Computed values

Q: What does hybrid DFT (HSE06) give for Pb4Ti2ZrSnO12 (Fmm2)?
A: The average bond length from Zr to its 6 closest atoms is 2.092 Å.

Task: estimate the rVV10 result for HfZrSnS2Te3Se (Cm).
Answer: average bond length from Zr to its 6 closest atoms 2.747 Å and average bond length from Sn to its 6 closest atoms 2.944 Å

Task: estimate the DFT (r2SCAN) result for Ba3HfZrO7 (Cmcm).
Answer: average bond length from Zr to its 6 closest atoms 2.106 Å

Task: estimate the hybrid DFT (HSE06) result for ordered KHf0.5Zr0.5O3 (Cm).
Answer: average bond length from Zr to its 6 closest atoms 2.113 Å

Q: What does DFT (r2SCAN) give for Pb2Hf5ZrO14 (Pm)?
A: The average bond length from Zr to its 6 closest atoms is 2.125 Å and the average bond length from Hf to its 6 closest atoms is 2.088 Å.